Calculated properties

- α-cristobalite SiO₂(101) with 4.9 single Si-OH groups per nm², reaction O-H* + O-SiCl3* → (O)2SiCl2* + HCl (later ligand exchange; following O-H* + SiCl4 → O-SiCl3* + HCl; the grafted Si is bonded to one O of the surface), lateral cell area of 1.63 nm²: RPBE//r2SCAN+rVV10 (remark: not checked against measurements) ΔE_rxn (separated products) 0.11 eV, energy of reaction to the adsorbed products (desorption not included) 0.15 eV, product desorption energy -0.04 eV
- CH₃CH₂CH₂* → CH₃CHCH₂* + H* on Rh(100): optB88-vdW//rev-vdW-DF2 (remark: not checked against measurements) surface reaction energy ΔE, each adsorbate in its own cell -0.46 eV
- amorphous HfO₂ (6.7 OH/nm²), etch step *Hf + *OH + HF(g) + NH3(g) → *Hf-F + H2O(g) + NH3(g) (HF turning OH into H2O, with NH3 as the proton's relay), A = 1.19 nm² per surface cell: rev-vdW-DF2//r2SCAN+rVV10 (remark: not checked against measurements; one patch of a glass that a learned potential made; the product is barely a minimum) final-state energy before desorption, relative to the separated reactants -1.51 eV
- Si(110) (rest of the surface covered with H), reaction SnH3* + H* → SnH2* + H2(g) (elimination from an adsorbed fragment; the group's H leaves with the other site's H) at two bonded surface atoms (Si-SnH3 and Si-H), lateral cell size 1.25 nm²: r2SCAN+rVV10 (remark: not checked against measurements) reaction energy, separated-product limit, at the best site found 1.33 eV
- I transfer from adsorbed SiICH3 to the Si/Ti-terminated C54-TiSi2(131) surface (unit cell with a < b < c) to give SiCH3* and I*: r2SCAN+rVV10//rev-vdW-DF2 (remark: not checked against measurements) surface reaction energy ΔE, each adsorbate in its own cell -1.07 eV
- clean InN(0001)-2×2 with In adatoms, reaction Zn(C2H5)2(g) → ZnC2H5* + C2H5* (dissociative adsorption; ZnC2H5 goes to the In rest atom and C2H5 to the In adatom) at an adatom and the nearest rest atom (bare In and bare In), 1.30 nm² cell: RPBE//r2SCAN+rVV10 (remark: not checked against measurements; its electronic state is in doubt) reaction energy ΔE, separated reactants → product -0.69 eV
- Mo(NH₃)P(PF₃)₃* → Mo(NH₃)P(PF₃)₂* + PF₃* on the Mo/N-terminated β-Mo₂N(001) surface: optB88-vdW//rev-vdW-DF2 (remark: this method puts whole depositions too far uphill) surface reaction energy ΔE, each adsorbate in its own cell -0.92 eV
- amorphous AlOF (a-AlOF), ligand transfer F* + AlH(CH3)2 → H* + AlF(CH3)2, which hands H to a top Al atom (originally bonded to 4 F and 2 O), A = 1.39 nm² per surface cell: RPBE//r2SCAN+rVV10 (remark: not checked against measurements; one site of one small amorphous model; the ligand ends on another atom; the starting site has a lower form) ΔE from the most strongly bound state found to the isolated products 0.98 eV
- reaction Al(N(CH3)2)2(Cp)* → Al(N(CH3)2)2* + (Cp)* on Al/Cu-terminated θ-CuAl2(101): r2SCAN+rVV10//rev-vdW-DF2 (remark: this method puts whole depositions too far uphill; the surface itself rearranges) surface reaction energy ΔE, each adsorbate in its own cell -0.01 eV
- the reaction C2H6* → C2H5* + H* on Si-terminated HfSi(210) (axes b < c < a): optB88-vdW//rev-vdW-DF2 (remark: not checked against measurements) surface reaction energy ΔE, each adsorbate in its own cell 0.65 eV
- H loss from Si₃H₈* to give SiH₃SiH₂SiH₂* and H* on the Si-terminated (112) facet of tetragonal-phase WSi₂ already carrying 12.9 O adatoms per nm², lateral cell area: 1.24 nm²: RPBE//rev-vdW-DF2 (remark: not checked against measurements; the surface itself rearranges; it may split as it lands; may include a further rebuilding of the surface) surface reaction energy ΔE, each adsorbate in its own cell -0.10 eV
- the reaction cyclo[C(CH3)(NCH3)N(CH3)SiH2]* → SiH2C(CH3)(NCH3)2* on Ni/Si-terminated NiSi(010) (axes b < a < c): r2SCAN+rVV10//rev-vdW-DF2 (remark: not checked against measurements; a bond is so stretched that an adsorbate may be little more than its pieces) surface reaction energy ΔE, each adsorbate in its own cell -0.83 eV
- *Al(CH₂CHCH₂)(C₂H₅) → *Al(C₂H₅) + *CH₂CHCH₂ on the Al-terminated (10-11) facet of Ni₂Al₃: optB88-vdW//rev-vdW-DF2 (remark: this method puts whole depositions too far uphill) surface reaction energy ΔE, each adsorbate in its own cell -0.58 eV
- H loss from cyclo[C(CHO)CHCHCHCH]* to the surface, giving cyclo[C(CO)CHCHCHCH]* + H*, on Pt(111): optB88-vdW//rev-vdW-DF2 (remark: not checked against measurements) surface reaction energy ΔE, each adsorbate in its own cell -0.41 eV
- CH₃OH* → CH₂OH* + H* on acac-precovered Ir(211) (1.6 acac/nm²), 1.82 nm² cell, acac: acetylacetonate: optB88-vdW//rev-vdW-DF2 (remark: not checked against measurements; the layer has a lower arrangement that the search missed; the search may have missed a lower arrangement of the layer) surface reaction energy ΔE, each adsorbate in its own cell -0.45 eV
- AlH(CH₃)₂* → Al(CH₃)₂* + H* on Al/Ni-terminated NiAl(110) with 5.3 preadsorbed CH₃ per nm², lateral cell area: 0.94 nm²: RPBE//rev-vdW-DF2 (remark: this method puts whole depositions too far uphill) surface reaction energy ΔE, each adsorbate in its own cell -0.08 eV
- decomposition P(CH₃)₂* → PCH₃* + CH₃* on CuAl(001) in its η2 phase (Al/Cu-terminated, axes b < c < a): rev-vdW-DF2 (remark: not checked against measurements) surface reaction energy ΔE, each adsorbate in its own cell -0.13 eV
- dissociation of adsorbed HI into adsorbed H and I on Ru(0001) with 2.9 preadsorbed PF₃ per nm², lateral cell area: 1.02 nm²: rev-vdW-DF2 (remark: not checked against measurements) surface reaction energy ΔE, each adsorbate in its own cell -2.14 eV
- Ge(111) with a single hydrogen atom chemisorbed on each first-layer germanium atom, etch step (*Ge)GeHCl2 → *GeH + GeCl2(g) (GeCl2 leaving), 1.25 nm² slab model: HSE06-D3(BJ)//r2SCAN+rVV10 with a CCSD(T) cluster correction (remark: r2SCAN+rVV10 missed its lab check on desorption) ΔE_rxn (to separated products) 1.22 eV
- Si₂N₂O (amorphous, surface groups per nm²: 1.7 NH₂, 3.4 OH, 3.4 NH), etch step (*NH)2(*O)Si(OH) + H2O(g) → (*NH)2Si(OH)2 + *OH (H2O breaking the Si-O back bond), site: Si, initial bonds: O 1.62 Å, O 1.66 Å, N 1.70 Å, N 1.73 Å, bond broken: 1.66 Å, cell area: 1.18 nm²: RPBE//r2SCAN+rVV10 (remark: not checked against measurements; its edge-sharing tetrahedra may be unusually reactive; one patch of a glass that a learned potential made; one site of one small amorphous model; the surface is metastable, as it has a lower form) ΔE (separated reactants → product) -0.16 eV
- the reaction Si2H6* → SiH3SiH2* + H* on Si-terminated Mo3Si(110) precovered with 5.9 I per nm², 1.35 nm² cell: optB88-vdW//rev-vdW-DF2 (remark: not checked against measurements; it may split as it lands) surface reaction energy ΔE, each adsorbate in its own cell 0.39 eV
- porous organosilicate glass (SiCOH) with a CH3:Si ratio of 2:3 (Si₂₇C₁₈O₄₅H₅₄ model), reaction Si-CH3 + CH3OH → Si-OCH3 + CH4 of one molecule with one Si-CH3 bond, one site picked for a low-lying product, d(Si–C) = 1.85 Å, attacked Si bound to 3 O + 1 C, leaving C to 3 H + 1 Si, ∠Si–C–X = 111°, 111°, 112°: rev-vdW-DF2 on r2SCAN+rVV10 geometries (remark: the same calculation in r2SCAN+rVV10 missed its lab check on reaction energies; the glass is a bond-switching model) ΔEr (free gas + empty glass → reacted glass + free gaseous byproduct, < 0 if favorable) -1.18 eV
- reaction Ni(CH2CHCH)* → Ni* + CH2CHCH* on Ni-terminated δ-Ni2Si(100) (axes b < a < c) precovered with 8.6 SiCl per nm², lateral cell area: 1.05 nm²: RPBE//rev-vdW-DF2 (remark: this method puts whole depositions too far uphill; the layer rearranges into a higher form than its reference, and a lower one may exist; the layer rearranges into a lower form than its reference; the surface itself rearranges; the layer has a lower arrangement that the search missed) surface reaction energy ΔE, each adsorbate in its own cell 1.75 eV
- elementary step RuH₂(PF₃)₂* → RuH(PF₃)₂* + H* at the Al/Ru-terminated (110) surface of RuAl: r2SCAN+rVV10//rev-vdW-DF2 (remark: this method puts whole depositions too far uphill; a bond is so stretched that an adsorbate may be little more than its pieces; a ligand is bound by another atom than usual; the slab's lower magnetic state isn't used) surface reaction energy ΔE, each adsorbate in its own cell -0.20 eV
- HCOOH(ads) → COOH(ads) + H(ads) on Mo(110) at a CO precoverage of 7.1 nm⁻², lateral cell area: 1.12 nm²: r2SCAN+rVV10//rev-vdW-DF2 (remark: not checked against measurements) surface reaction energy ΔE, each adsorbate in its own cell -0.42 eV
- amorphous Si3N4 with 4.3 F and 4.3 NH per nm², etch step (*N)SiF3 + Cl(g) → *N• + SiClF3(g) (Cl• breaking the last Si-N back bond, from the Si side; once the site has reacted with 2 HF), at a site where one Si atom starts bonded to F at 1.57, F at 1.58, F at 1.58, N at 1.67 Å, 1.16 nm² cell: HSE06-D3(BJ)//r2SCAN+rVV10 (remark: not checked against measurements; its edge-sharing tetrahedra may be unusually reactive; one patch of a glass that a learned potential made; one site of one small amorphous model; the surface is metastable, as it has a lower form; without the halogen atom's spin-orbit coupling) energy change of reaction, separated reactants to products after desorption 0.59 eV
- the reaction Hf(NH2)Br3* → Hf(HBr)(NH)Br2* on Hf/N-terminated HfN(100): optB88-vdW//rev-vdW-DF2 (remark: this method puts whole depositions too far uphill) surface reaction energy ΔE, each adsorbate in its own cell 2.82 eV
- the reaction AlH3Cl* → AlH3* + Cl* on Al-terminated D023-ZrAl3(110): r2SCAN+rVV10//rev-vdW-DF2 (remark: this method puts whole depositions too far uphill) surface reaction energy ΔE, each adsorbate in its own cell -0.34 eV
- TeO₂ in non-crystalline form, reaction Te-O + H2O → Te-OH + H-O of one molecule with one Te-O bond, averaged over 3 representative bonds: r2SCAN on r2SCAN+rVV10 geometries (remark: the same calculation in r2SCAN+rVV10 missed its lab check on reaction energies; a learned potential made the glass; many such bonds gave no path; at some sites the attacked bond doesn't fully break) energy of the product minus that of the free molecule plus the empty glass 0.39 eV
- bare Al(111), reaction OMe* → H2C=O* + H* (ligand's decomposition on a metal; following MeOH → OMe* + H), 1.10 nm² cell: r2SCAN+rVV10 (remark: not checked against measurements) reaction energy (ΔE_rxn) 0.83 eV
- SiH₃CH₃* → SiH₂CH₃* + H* on Br-precovered, Si-terminated NbSi₂(10-12) (6.5 Br/nm²), lateral cell area: 1.53 nm²: optB88-vdW//rev-vdW-DF2 (remark: not checked against measurements; the surface itself rearranges; an adsorbed state may be short-lived) surface reaction energy ΔE, each adsorbate in its own cell 0.09 eV
- fluorine-passivated Si₀.₅Ge₀.₅(100)-2×1 surface with a single F bonded to every dimer atom, etch step (*Ge)(*Si)GeF2 + H(g) → (*Si)GeHF2 + *Ge• (H• breaking the Ge-Ge back bond; once the site has reacted with 1 F2), at a site with one Ge that starts bonded to F at 1.72, F at 1.78, Si at 2.40 and Ge at 2.43 Å, whose 2.43 Å bond breaks, 1.22 nm² cell: r2SCAN+rVV10 (remark: not checked against measurements; one random arrangement of the alloy) ΔE (separated reactants → product) -1.07 eV, net energy change from non-interacting reactants to product at the preferred site among those tested -1.34 eV